| Compound | Space group | Case | Method | Result |
|---|---|---|---|---|
| C8H4As2 | P2_1/c | at 3 GPa | rVV10 | longest distance from As to its first shell of neighbours 1.734 Å; change in volume -16.98 % |
| InGaB4As6 | Cm | [001] axis strained uniaxially by -3% | DFT-HSE06 | longest distance from As to its first shell of neighbours 2.160 Å; mean transverse strain 0.647 % |
| C4H6As10 | P2_1/c | at 2 GPa | r²SCAN+D3(BJ) | longest distance from As to its first shell of neighbours 1.911 Å; change in volume -12.26 % |
| HgInAs | C2/m | [001] axis strained uniaxially by -1.2% | DFT-PBEsol | longest distance from As to its first shell of neighbours 3.148 Å; mean transverse strain 0.417 % |
| Mg2ZnAs2 | Ibam | [001] axis strained uniaxially by -3% | DFT-r2SCAN | longest distance from As to its first shell of neighbours 3.065 Å; mean transverse strain 1.301 % |
| Sc2CoAs | Amm2 | - | DFT-r2SCAN | longest distance from As to its first shell of neighbours 2.834 Å |
| In3AlN3As | Pm | +1.2% biaxial strain in the (100) plane | DFT-r2SCAN | longest distance from As to its first shell of neighbours 2.591 Å; strain normal to the (100) plane -0.762 % |
| B6As5Sb | Pm | -2% equibiaxial strain in (100) | DFT-HSE06 | longest distance from As to its first shell of neighbours 2.110 Å; strain normal to the (100) plane 0.663 % |
| In3GaAs4 | Amm2 | +4.5% biaxial strain in the (001) plane | DFT-PBEsol | longest distance from As to its first shell of neighbours 2.729 Å; strain normal to the (001) plane -4.173 % |
| Ga4Al4P5As3 | Pmm2 | at 4 GPa | DFT-r2SCAN | longest distance from As to its first shell of neighbours 2.407 Å; change in volume -4.239 % |
| CdAl4As2P2S | Pm | -1.5% biaxial strain in the (001) plane | DFT-HSE06 | longest distance from As to its first shell of neighbours 2.566 Å; strain normal to the (001) plane 0.843 % |
| La4Pt2Pd2As3P | C2 | +2% biaxial strain in the (001) plane | DFT-r2SCAN | longest distance from As to its first shell of neighbours 2.612 Å; strain normal to the (001) plane -1.619 % |
| B4BiAsSb2 | Amm2 | +0.8% equibiaxial strain in (001) | DFT-HSE06 | longest distance from As to its first shell of neighbours 2.206 Å; strain normal to the (001) plane -0.474 % |
| GaB4AsSb4 | Cm | -3.6% equibiaxial strain in (001) | DFT-r2SCAN | longest distance from As to its first shell of neighbours 2.154 Å; strain normal to the (001) plane 2.214 % |
| Mo2As3 | C2/m | [001] axis strained uniaxially by -1% | DFT-r2SCAN | longest distance from As to its first shell of neighbours 2.600 Å; mean transverse strain 0.248 % |
| MnP-type molybdenum monoarsenide | - | [010] axis strained uniaxially by -0.75% | DFT-r2SCAN | longest distance from As to its first shell of neighbours 2.974 Å; mean transverse strain 0.200 % |